With DFT-r2SCAN, we obtain for YCo4Al (P-6m2) a resistivity times mean free path along worst axis of 13.6 ×10⁻¹⁶ Ω m² and a spin polarisation of current of 50 %.